Computed values

DFT-PBEsol gives W3Rh5 [Amm2, orthorhombic] a bulk modulus of 318 GPa.
DFT-PBEsol gives NbPt [P2/m, monoclinic] a bulk modulus of 254 GPa.
DFT-HSE06 gives Li2Hg2TeSe [C2/m, monoclinic] a bulk modulus of 18 GPa.
PET-MAD-S 1.6 (machine-learned potential) predicts that CsAlBiH [P3m1, trigonal] has a bulk modulus of 25 GPa.
DFT-HSE06 predicts that Ca2NiPt3 [R-3m, rhombohedral] has a bulk modulus of 130 GPa.
PET-MAD-S 1.6 (machine-learned potential) predicts that TiVWSi6 [Fmm2, orthorhombic] has a bulk modulus of 168 GPa.
rVV10 gives Na2ThBr6 [P-31m] a bulk modulus of 14 GPa.
DFT-PBEsol gives Fe6BSiGe [P-6, hexagonal] a bulk modulus of 212 GPa.
PET-OMAD-S (machine-learned potential) gives CuIn3Sb2Te2 [P-4m2, tetragonal] a bulk modulus of 45 GPa.
DFT-HSE06 predicts that HfZrPd2 [Pmmm] has a bulk modulus of 145 GPa.
DFT-PBEsol gives BaHBr2 [P2/m, monoclinic] a bulk modulus of 28 GPa.
DFT-PBEsol gives AlNbO4 (aluminium niobate) [F-43m, cubic] a bulk modulus of 95 GPa.
DFT-HSE06 gives Mg2Bi2S4BrCl [Cm, monoclinic] a bulk modulus of 35 GPa.
DFT-PBEsol predicts that TiNb2Si2 [P4/mbm, tetragonal] has a bulk modulus of 193 GPa.
MACE-MPA-0 (machine-learned potential) gives PtAl7 [P2/m, monoclinic] a bulk modulus of 97 GPa.
MACE-MPA-0 (machine-learned potential) gives Tl4As3Bi [P-43m, cubic] a bulk modulus of 31 GPa.
PET-OMAD-S (machine-learned potential) predicts that NbTiWSi6 [P2, monoclinic] has a bulk modulus of 170 GPa.
DFT (LDA) predicts that ZnHgPb2O6 [R3] has a bulk modulus of 144 GPa.
PET-OMAD-S (machine-learned potential) predicts that TiCoSi [Pnma] has a bulk modulus of 178 GPa.
PET-OMat-S (machine-learned potential) gives La3RhAl3Sn2 [P-62m] a bulk modulus of 67 GPa.
HSE06+D3(BJ) gives SiGeS2Se2 [Imma, orthorhombic] a bulk modulus of 22 GPa.
HSE12 gives SrPd2SiAs [I4mm, tetragonal] a bulk modulus of 102 GPa.
DFT-PBEsol predicts that TiMoCN [R-3m, rhombohedral] has a bulk modulus of 321 GPa.
MACE-MPA-0 (machine-learned potential) gives MnFe2In3 [Cmmm] a bulk modulus of 80 GPa.
SevenNet-l3i5 (machine-learned potential) gives Sc6CoRu3Ni2 [I4mm] a bulk modulus of 122 GPa.
DFT-PBEsol predicts that In6NP2As3 [P3m1, trigonal] has a bulk modulus of 64 GPa.
PET-OMAD-S (machine-learned potential) predicts that Cu2InAlS4 [I-42m] has a bulk modulus of 80 GPa.
PET-MAD-S 1.6 (machine-learned potential) gives Sn2GeSi5 [P-42m] a bulk modulus of 70 GPa.
DFT-PBEsol predicts that Sc4AlN5 [Immm] has a bulk modulus of 218 GPa.
PET-MAD-S 1.6 (machine-learned potential) gives MgV4InN2 [P-6m2] a bulk modulus of 121 GPa.
DFT-PBEsol gives Zr2PdBi3 [P-4m2, tetragonal] a bulk modulus of 97 GPa.
PET-OMAD-S (machine-learned potential) predicts that Sc7Ti [P-6m2] has a bulk modulus of 52 GPa.